r2SCAN meta-GGA predicts that a vacancy–B defect pair (V_Be–B_Be) in wurtzite BeO (most favourable atomic arrangement for each defect charge) (remark: not checked against measurements) has a charge-state +1 relaxation volume, Fermi level pinned to the valence band edge of -0.6 Å³, a charge-state +1 relaxation volume, Fermi level pinned to the conduction band edge of 7.3 Å³, a biaxial strain coefficient of the formation energy ((001) plane, tensile strain positive) in charge state +1, Fermi energy at the valence-band maximum of 52 meV/%, a lowest slope of formation energy vs. tensile strain among defect orientations, uniaxial stress along [100], charge +1, Fermi level at the valence band maximum of -10 meV/% and a max. dE_f/dε over orientations (uniaxial stress ∥ [100], tensile ε > 0, q = +1, EF = E_VBM) of 53 meV/%.
LDA on PBEsol geometries predicts that random substitution of molybdenum by sulfur in Mo [#229] (concentration of 3.0 per 100 host sites) has a DOS at EF of 0.62 states/(eV atom).
r²SCAN+rVV10//rev-vdW-DF2 predicts that CH₃CH(CH₂)CH₃-precovered (3.6 nm⁻²), Al-terminated Al₃Ta(110) with adsorbed Ta(CH₃)₃Cl₂ (supercell area of 1.4 nm²) (remark: the same calculation in rev-vdW-DF2 missed its lab check on clean surfaces) has a binding energy to the surface (negative if bound) of -0.51 eV.
ωB97M-V//ωB97X-D3(BJ) gives the gas-phase protolysis TiCpCl3 + HI → TiCpCl2I + HCl an Eckart tunneling correction factor for the highest transition state at 100 °C of 1.1, an Eckart tunneling correction factor for the highest transition state at 200 °C of 1.1, an Eckart tunneling correction factor for the highest transition state at 300 °C of 1 and an Eckart tunneling correction factor for the highest transition state at 400 °C of 1.
r²SCAN+rVV10 gives a wurtzite Al₀.₆₇Sc₀.₃₃N(0001) film sandwiched between Ti-terminated TiN(111) electrodes under short-circuit conditions (8 cation planes thick, ordered alloy with zigzag chains of the rarer cation, rock-salt TiN strained to fit the film, abrupt single-domain model, with Ru in place of the metal of the electrode's first plane at its top interface, polarized toward the top interface, at the interface that the polarization points away from) (remark: not checked against measurements; the electrode is strained by up to 5.6%) a number of contacts from film N to electrode Ti, normalized by interface area of 25.3 per nm², a shortest contact distance between film N and electrode Ti atoms of 2.22 Å, an average N(film)–Ti(electrode) contact distance of 2.30 Å, a number of contacts from film Al to electrode Ti, normalized by interface area of 14.5 per nm², a shortest contact distance between film Al and electrode Ti atoms of 2.62 Å and an average Al(film)–Ti(electrode) contact distance of 2.87 Å.
B3LYP-D4/C-PCM gives the third intermediate in the aqueous cleavage of the Si-O bond of Si(OSiH3)2(O⁻)-OSiH3 (a cluster model of SiO2 in an alkali) by water (helped by H3PO4) (3 further explicit waters, etchant at 1 mol/L, associative path; at this point: adduct) a Si–O_LG distance (LG: leaving group) of 1.971 Å.
r²SCAN+rVV10 predicts that a wurtzite Ga₀.₆₇Sc₀.₃₃N(0001) film sandwiched between Zr-terminated ZrN(111) electrodes under short-circuit conditions (rock-salt ZrN contacts strained to fit a film 8 cation layers thick, ordered alloy with the less common cation in zigzag chains, single polarization domain) (remark: not checked against measurements) has an average out-of-plane polar off-centering of cations relative to anions in the bulk of 0.58 Å.
LC-ωPBE-D3(BJ)/SMD//B3LYP-D4 gives the oxidative attack of aqueous HO₂⁻ on the Ge–Sn bond of the GeF₃–SnH₃ cluster model of GeSn (reactants plus 3 explicit H2O, etchant conc. 1 M, multistep oxidative route) (remark: this method missed its lab check; no saddle was found, so a constrained structure stands in for it; in ωB97M-V/SMD it lies below a neighboring minimum, so is no barrier from that side) a G(TS1) − G(separated reactants) for Ge–O formation at 25 °C of 55.2 kJ mol⁻¹.
binary-encounter-Bethe (BEB) theory on Hartree-Fock orbitals with an ωB97M-V threshold gives gaseous ZnF2 (name: zinc difluoride) (remark: this method missed its lab check) a total electron-impact ionization cross section at the peak of 4.78 Å².
optB88-vdW//rev-vdW-DF2 predicts that atomic O adsorbed on Rh(111) precovered with 2.5 Me-amd per nm² (1.57 nm² cell, Me-amd: N,N'-dimethylacetamidinate) (remark: the same calculation in rev-vdW-DF2 missed its lab check on clean surfaces) has a formation energy with H₂O(g) and H₂(g) as reference states of 0.10 eV.
r²SCAN+rVV10 gives the reaction Si-O + H2 → Si-H + H-O of one molecule with one Si-O bond in amorphous SiOₓ with x = 1.75 (modelled as Si40O70) (at one 1.62 Å bond picked as typical, with the attacked Si bonded to 4 O, and the leaving O to 2 Si at an angle of 125° to the bond, at the transition state) (remark: the glass is a bond-switching model) an imaginary frequency ν‡ with the rest of the glass network frozen of 1234 cm^-1, a Si(attacked)–O(leaving) distance of 1.79 Å, a separation between the Si under attack and the incoming molecule's attacking H of 1.64 Å, an interatomic distance between the reacting molecule's attacking H and the migrating H of 1.17 Å and an O(leaving)–H(transferred) distance of 1.13 Å.
rev-vdW-DF2 predicts that a 6-layer stack of WSe2 in AbA BcB CaC AbA BcB AbA stacking (sites lettered from the bottom, anions in capitals) (remark: not checked against measurements) has a site-averaged electrostatic potential difference φ_2 − φ_1 (layers indexed bottom to top) of -42.8 mV, a site-averaged electrostatic potential difference φ_3 − φ_2 (layers indexed bottom to top) of -53.4 mV, a site-averaged electrostatic potential difference φ_4 − φ_3 (layers indexed bottom to top) of -53.2 mV, a site-averaged electrostatic potential difference φ_5 − φ_4 (layers indexed bottom to top) of -51.6 mV and a site-averaged electrostatic potential difference φ_6 − φ_5 (layers indexed bottom to top) of 40.9 mV.
G0W0@ωB97X-D3(BJ)//ωB97X-D3(BJ) predicts that gaseous TaOBr (name: bromooxotantalum) (remark: not checked against measurements; a ground state's spin is unsure) has a binding energy of occupied level 1, counted from the highest, with levels of like energy grouped of 8.1 eV, a binding energy of occupied level 2, counted from the highest, with levels of like energy grouped of 8.5 eV, a binding energy of occupied level 3, counted from the highest, with levels of like energy grouped of 11.0 eV, a binding energy of occupied level 4, counted from the highest, with levels of like energy grouped of 11.2 eV, a binding energy of occupied level 5, counted from the highest, with levels of like energy grouped of 11.5 eV and a binding energy of occupied level 6, counted from the highest, with levels of like energy grouped of 12.1 eV.
r2SCAN meta-GGA predicts that a vacancy–Al defect pair (V_Te–Al_Zn) in zinc telluride (ZnTe) [#216] (charge +1, Cs symmetry, local vibrational mode: the 2nd highest of 4) (remark: the structure may be metastable in r2SCAN) has a ν_harm of 273 cm^-1 and a vibrational wavenumber in the harmonic approximation using a cell with 64 sites and a single k point of 273 cm^-1.
r²SCAN+rVV10 predicts that polar orthorhombic (Pca21) Hf0.5Zr0.5O2 with La on 6.25% of the cation sites and P on 6.25% of the cation sites (stress-free, one quasi-random Hf14Zr14La2P2O64 cell, uniform polarization reversal with the polar and spacer layers swapping roles) (remark: the polar phase is strongly distorted; a more distorted form of the stress-free polar phase is lower) has a mean anion shift relative to the cation sublattice of 0.462 Å and a path-averaged Z* per anion of -1.99 e.
PBEsol on rescaled r²SCAN geometries gives a freestanding 0.57-nm-diameter nanowire oriented along the [111] direction of OsAl intermetallic [#221] (longitudinal transport at 300 K, one 10-atom Al₅Os₅ unit per period) (remark: not checked against measurements; partly reconstructed from the ideal cut; functionals differ widely on its moments) a ballistic conductance Gb of 2.56 G₀, a ballistic Landauer conductance per cross-sectional area G/A of 0.766 ×10¹⁵ S/m², a ballistic conductance per unit area normalised by its bulk value of 0.550, a conductivity relative to bulk at the same constant relaxation time of 0.207 and a majority-spin ballistic conductance fraction G_maj/(G_maj + G_min) of 50 %.
r²SCAN+rVV10 gives one NH3 molecule in organosilicate glass (SiCOH) with 25% of its bridges as Si-CH₂-Si (Si₃₂C₁₆O₄₈H₃₂ model) (at one cell's bottleneck, in a ring of 10 Si, 3 C and 7 O atoms, centred 2.07 Å from the nearest atom of the undisturbed glass, closest contact H to O 1.94 Å) (remark: the glass is a bond-switching model) a hopping distance for the barrier crossing of 3.7 Å, a max net atomic shift over the hop (glass atoms only) of 1.5 Å, a barrier height of that single hop above the higher of its two minima, at coarser numerical settings of 0.32 eV and a diffusion barrier of that individual hop from its more stable site, with coarser settings of 0.61 eV.
HISS gives a C–C defect pair (Cᵢ–Cᵢ) in 4H-SiC [#186] (spin-polarized, total moment 1 μB at charge state +1 and 0 μB at charge state 0) (remark: such values missed their lab check) a vertical emission energy for radiative electron capture at charge state +1 of 2.22 eV, a vertical excitation energy from the defect level to the CBM, initial charge state 0 of 3.33 eV, a vertical PL energy, valence band hole captured by the defect at q = 0 of 0.35 eV and a vertical excitation energy from the VBM to the defect level, initial charge state +1 of 1.46 eV.
GGA-PBEsol gives the band of the O-H stretch of weakly hydrogen-bonded OH bonded to Si (2 modes per cell) at the reacting site before the step Zn-O-H* + HfCl4 → Zn-O-HfCl3* + HCl (earlier: ZnMe2 binds at O-H and loses Me as CH4, then H2O replaces the grafted group's Me with OH, releasing CH4) on hydroxylated α-cristobalite SiO₂(101) (single silanols, 4.9 OH/nm²) (1.6 nm² surface cell) (remark: such values missed their lab check in r2SCAN+rVV10) a mean harmonic wavenumber weighted by IR intensity of 3474 cm^-1.
GGA-PBEsol predicts that t-HfO₂:Be (P42/nmc) with 3.12% Be on the cation sublattice and 1.56% charge-compensating V_O on the O sublattice (in-plane lattice fixed to the polar phase's (001) plane at 0% biaxial strain, most stable orientation of this phase, one Hf₃₁BeO₆₃ special quasirandom structure) (remark: the same calculation in r2SCAN+rVV10 missed its lab check; the tetragonal cell is distorted, and is tetragonal only on average) has an energy relative to the polar orthorhombic Pca2_1 film of 29.3 meV per formula unit.
HSE06 hybrid DFT predicts that a Zr–N defect pair (Zr_Hf–N_O) in baddeleyite-type HfO₂ (charge 0, spin 1/2, on the O site with 3 Hf at a mean 2.08 Å, about C1 symmetry, nucleus: Hf with 6 O at 2.04 to 2.23 Å and 1 N at 2.10 Å, 2.1 Å from the atom with the most spin) (remark: this charge is never the stable one) has a local spin population from Voronoi analysis of -0.002 electrons, a local s-channel spin population (PAW-sphere projection) of -0.001 electrons and a d-orbital spin population in the atom's PAW sphere of -0.005 electrons.
r²SCAN+rVV10//rev-vdW-DF2 predicts that Al(N(CH3)2)(hfac) adsorbed on Al/Cu-terminated θ-CuAl2(101) (hfac: hexafluoroacetylacetonate) (remark: the same calculation in rev-vdW-DF2 missed its lab check) has a formation energy referenced to solid Al and gaseous CH₄, NH₃, H₂O, HF and H₂ of 7.93 eV.
r2SCAN meta-GGA predicts that vacancy-mediated migration of Re in RuTi intermetallic [#221] (Ti-substitutional, in a pair with V_Ti, rich limits at Δμi = 0 or zero vacancy formation energy, whichever is reached first, without other compounds) (remark: this method missed its lab check; may not be converged with the cell's size; diffusion in real samples may be far faster) has a Q with thermal equilibrium vacancies (Ru-rich limit) of 5.51 eV and a Q with thermal equilibrium vacancies (Ti-rich limit) of 7.21 eV.
PBE0-D3(BJ)/SMD//B3LYP-D4 predicts that the oxidative attack of aqueous HO₂⁻ on the Si–Ge bond of the Si(OH)₃–Ge(GeH₃)₃ cluster model of SiGe (reactants plus 3 explicit H2O, etchant conc. 1 M, multistep oxidative route) (remark: this method missed its lab check; a structure keeps a stray imaginary mode; ωB97M-V's barriers for Ge and SiGe are far above those from measured etch rates) has an overall free-energy barrier ΔG‡ (25 °C, largest climb from the reactants or any earlier minimum) of 40.2 kJ mol⁻¹ and a log10 k (Eyring, per bond, k in s⁻¹, 25 °C, 1 M etchant) of 5.8.
HSE06 hybrid DFT gives Al-site Pd in indium aluminum arsenide (InAl₃As₄) [#215] (chemically ordered alloy) a FWHM at 300 K of the luminescence from electron capture by a centre of charge 0 of 0.24 eV.
HSE06//r²SCAN+rVV10 gives the removal of one surface atom as YCl3(g) on hydroxylated bixbyite Y₂O₃(111) (3.1 bridging OH/nm²) after adsorption of 4.1 HCl/nm² (1.94 nm² supercell) (remark: not checked against measurements; a rebuilt layer, which a real surface needn't reach; an upper bound) a ΔE_removal at the most favorable site found, with any ligands drawn from the surface of 6.01 eV.
r2SCAN meta-GGA gives a Ga atom (bonded to 5 O at 1.85 to 2.15 Å) in amorphous 3:2:1 indium-gallium-zinc oxide (no defects, quench #6) (remark: such values missed their lab check; a learned potential made the glass) a ⁷¹Ga QCC (C_Q) of -5.7 MHz and a ηQ of 0.74.
r2SCAN meta-GGA predicts that an O atom (bonded to 2 In and 2 Zn; to 3 In and 1 Zn without the defect; 3.40 Å from the defect) at an O vacancy (charge +2; the missing O was bonded to 2 In and 2 Zn; nearest metals Zn at 2.1 Å, Zn at 2.5 Å, In at 2.5 Å, Zn at 2.9 Å and In at 2.9 Å) in amorphous In-Zn oxide (In:Zn = 1:3) (remark: not checked against measurements; a learned potential made the glass; includes a lasting rearrangement of the glass; without the cell's charged background, about 0.2 eV higher per unit of positive charge; with the core hole its sign may differ) has an O 1s binding energy shift in the initial-state approximation, relative to the O mean in the pristine film of -0.24 eV and an O 1s binding energy shift without final-state effects, relative to the same atom in the absence of the defect of -0.30 eV.
GGA-PBEsol predicts that the densely packed, square-faceted A step on the (111) facet of Pt [#225] (vicinal (112), 6.4 Å terraces, step height 1 ML, no reconstruction, Pt site with CN = 9 for r_cut = 3.32 Å) has an atomic shift from the bulk-truncated position perpendicular to the vicinal plane (positive toward the vacuum) of 0.02 Å, a mean signed deviation of bond lengths from their bulk values of -0.8 % and an occupied d-band center relative to the Fermi level of -2.88 eV.
RPBE ΔSCF on r²SCAN+rVV10 geometries gives a surface W atom (bonded to 2 O and 10 W, and to O and Ru of the adsorbate; 1.0 Å below the adsorbate-free surface's top heavy atom; W-O 1.98 to 2.17 Å, W-W 2.76 to 3.37 Å, W-adsorbate O 2.13 Å, W-adsorbate Ru 2.59 Å) beside reacted RuO4 (split into O2Ru (on W) and 2 × O (on W)) on W(110) with half a monolayer of O adsorbed at three-fold hollows in a (2×1) pattern (θ = 0.88 nm⁻²) (remark: its lab check passed, but had no case like this; other products may be lower) a W 4f7/2 core-level binding energy (CLBE, Fermi-level reference, aligned to one measured peak) of 32.03 eV and a W 4f7/2 CLS relative to the substrate component of 0.64 eV.
HSE06 hybrid DFT gives tin on the zinc site near the interface of a-Al₂O₃ on a-InGaZn₄O₇ (within a-InGaZn₄O₇, 1.4 Å beyond interface 2, first shell of 4 O) (remark: one site in one model) a net spin moment, q = +2 of 0.00 μ_B, a minimum bond length at the Sn atom (Sn–O bond), charge state +2 of 2.018 Å and an IAO charge of the Sn atom, charge state +2 of 1.77 e.
r²SCAN on r²SCAN+rVV10 geometries gives the reaction Si-H + H2 → Si-H + H2 of one molecule with one Si-H bond in Si₅₂N₅₆H₁₆ model of Si-rich a-SiN:H with 13% hydrogen content (at one 1.49 Å bond picked for a low transition state, with the attacked Si bonded to 1 H, 2 N and 1 Si, and the leaving H to 1 Si) (remark: not checked against measurements; the glass is a bond-switching model) a pre-reactive complex energy relative to the separated reactants (free molecule and empty glass) of 0.00 eV.